Computed values

[HISS] Ti4RuPd intermetallic (No. 123), -2% isotropic strain within the (001) plane: calculated band gap = 0.0 eV
[DFT (LDA)] CuGa3As2Se2 (No. 115): lowest optical phonon at the zone centre (negative if imaginary) = 56.40 cm⁻¹
[DFT (r2SCAN)] ZrTiZnGa (I-4m2): density of states within about 0.2 eV of the Fermi level = 0.755 states/eV per atom, mean Fermi velocity = 3.277 10⁵ m/s, Drude plasma energy (mean over directions) = 3.490 eV, Drude plasma energy (in the basal plane) = 3.925 eV, Drude plasma energy (along c) = 2.392 eV, resistivity times mean free path, ρλ (mean over directions) = 14.22 10⁻¹⁶ Ω m²
[hybrid DFT (HSE06)] BaMg3La2 intermetallic (No. 123): density of states within about 0.2 eV of the Fermi level = 0.828 states/eV per atom
[DFT (r2SCAN)] CaTlSbBr3Cl3 (No. 1): mean distance from Br to its 2 nearest neighbours = 2.863 Å
[PET-MAD-S 1.6 (machine-learned potential)] W2SiGe3 (No. 38): lowest optical phonon at the zone centre (negative if imaginary) = 137.8 cm⁻¹
[PET-MAD-S 1.6 (machine-learned potential)] IrIn6 (P4/mmm) (remark: without LO-TO splitting): highest zone-center phonon frequency = 164 cm⁻¹
[WC] Sr3S2Se (No. 164): volume = 28 Å³ per atom
[DFT (r2SCAN)] La2Co5NiCu4 intermetallic (No. 65): net magnetic moment = 0.6 μB per atom
[TM] RbNaPtC2 (rubidium sodium platinum carbide) (No. 156) (remark: doubtful): hole mass (harmonic mean over directions) = 0.516 m_e
[rev-vdW-DF2] silver metaborate (No. 12): volume = 12 Å³ per atom
[PET-MAD-S 1.6 (machine-learned potential)] V4ZnSnC2 (vanadium zinc tin carbide) (No. 187): bulk modulus = 143 GPa
[DFT (r2SCAN)] Pt4Si3Ge (Pm), -2% uniaxial strain along [001]: longest distance from Pt to its first shell of neighbours = 3.017 Å, mean transverse strain = 0.710 %
[evGW0@r2SCAN] RbLiBr2 (R-3m): calculated band gap = 7.1 eV
[PBEsol on HSE06 bands with spin–orbit coupling] AlB3N4 (No. 8), +0.8% strain applied along the [100] axis: electron mobility at 300 K (along the stress) = 63.49 cm²/(V s)
[DFT-PBEsol] BaSrGa4O8 (barium strontium gallium oxide) (No. 216): hole mass (harmonic mean over directions) = 2.155 m_e, shear modulus (Hill average) = 23.43 GPa, Young's modulus (Hill average) = 66.57 GPa, highest zone-centre vibration of the computed cell = 703.3 cm⁻¹, Poisson's ratio (Hill average) = 0.421